Computed values

crystal  case  method  remark  result
alpha-Al₂O₃  pair made of C at the O position and Ge at the Al position, defect charge 0, electron spin 1/2, point symmetry ~C1  PBEsol on HSE06 geometries  -  net spin on all the Al atoms 0.08 electrons; net spin on all the C atoms 0.70 electrons; net spin on all the Ge atoms 0.01 electrons; net spin on all the O atoms 0.20 electrons
AlN  pair made of Ge at the Al position and Zr at the Al position, spin-1/2 center with charge +1, near-Cs symmetry  HSE  this charge is never the stable one  net spin on all the Al atoms 0.15 electrons; net spin on all the Ge atoms 0.02 electrons; net spin on all the N atoms 0.23 electrons; net spin on all the Zr atoms 0.60 electrons